Hf3S2SeTe3 (Cm), sheet, 2 layers
functional: r²SCAN+D3(BJ)
cleavage energy Ecl: 0.32 J m-2

Li2SrSe2 (P-3m1), neutral Sr-site vacancy, 30-atom supercell, referenced to the pure elements
functional: PET-OMat-S (machine-learned potential)
defect formation energy: 6.23 eV

MgBe3C4N8 (I222)
functional: GGA-PBEsol
remark: doubtful
mh* (harmonic average over directions): 0.952 m_0

Y2TaNbO8 (Cm)
functional: HSE
cell parameter a: 13.46 angstrom
b-axis lattice constant: 3.962 angstrom
cell parameter along the c axis: 7.108 angstrom

Pb7S3SeTe3 (Cm), neutral Te-site vacancy (site 1 of 3), 42-atom supercell, referenced to the pure elements
functional: MACE-MPA-0 (machine-learned potential)
defect formation energy: 1.38 eV

Fe3CoAl4 (P4/mmm)
functional: GGA-PBEsol
remark: doubtful
near-EF spin polarization: -51.00 %

Y3Co2Ni (P4/mmm)
functional: r²SCAN+rVV10
electronic density of states near the Fermi level (within about 0.2 eV): 0.406 states/eV per atom
near-EF spin polarization: 32.32 %
maximum local spin moment: 1.319 μ_B

CuPdBiSe3 (P212121), (010) surface, 7.9 Å thin film
functional: HISS
calculated electronic band gap: 0.88 eV

Zn2Cu3NiSe8 (Imm2)
functional: r²SCAN
average bond length from Cu to its 4 closest atoms: 2.434 angstrom

LaAuO3 (P21/m)
functional: GGA-PBEsol
mh* (harmonic average over directions): 1.790 m_0
VRH shear modulus G: 32.58 GPa
aggregate Young's modulus Y (VRH): 88.68 GPa
Poisson's ratio from the Hill-averaged bulk and shear moduli: 0.361
longitudinal acoustic velocity (polycrystalline average): 4.261 km s⁻¹

MnFe4Ni5 (P4/m), (110) surface, 15.6 Å thin film
functional: GGA-PBEsol
total magnetic moment per atom: 1.63 μB per atom

ScPd5Ag2 (I4/mmm), (100) surface, 9.9 Å thin film
functional: GGA-PBEsol
E_vac − EF: 4.66 eV

TaSn3S6Se2, two-dimensional crystal
functional: EV93
remark: doubtful
E_vac − EF: 4.93 eV

lithium permanganate (Cmcm), Na at the Li position, 1 out of 8
functional: GGA-PBEsol
substitutional energy: 0.31 eV

ZrAuGe2 (C2/m), Ga substituting for Au, 1 in 8
functional: GGA-PBEsol
substitutional energy: -0.51 eV

Pb2TiSnO6 (P4/mmm)
functional: HSE
V/N: 12.8 Å³ per atom

HfNb5B4 (P4/m)
functional: SCAN
remark: doubtful: it includes the strain energy of another functional's geometry
formation energy: -0.61 eV/atom

Pd4Si (Fdd2)
functional: GGA-PBEsol
formation energy: -0.42 eV/atom

BaCdSbF (P4/nmm), Si at the Sb position, with 25% silicon
functional: r²SCAN
remark: doubtful
cell parameter along the c axis: 9.916 angstrom

Na2NiFeF7 weberite, neutral Kr in an interstitial position, 44-atom supercell
functional: HSE
remark: not the ground state
calculated maximum gap around the Fermi energy: 3.218 eV
calculated electronic gap between occupied and empty levels: 3.218 eV
total magnetization of the cell: 28 μ_B
maximum local spin moment: 4.243 μ_B

Fe2P-type Pt2Ge, Pd at the Pt position (10-fold site), with 5.56% palladium
functional: GGA-PBEsol
remark: doubtful
electronic density of states near the Fermi level (within about 0.4 eV): 0.227 states/eV per atom

Zr3Pt5 (P4/mmm), Ti at the Zr position (14-fold site), 1 out of 12
functional: HISS
electronic density of states near the Fermi level (within about 0.4 eV): 0.328 states/eV per atom

Sr3GeSe4 (Pmn21), neutral Sr-site vacancy (site 1 of 2), 32-atom supercell, referenced to the pure elements
functional: GGA-PBEsol
defect formation energy: 4.71 eV

Tl4SiS4 (Cc), Cd at the Tl position (site 1 of 4), with 6.25% cadmium
functional: r²SCAN
cell parameter a: 13.04 angstrom
b-axis lattice constant: 11.19 angstrom
cell parameter along the c axis: 7.576 angstrom
mean dopant-site bond length (CN = 9): 3.281 angstrom
change in cell volume per atom: -0.698 %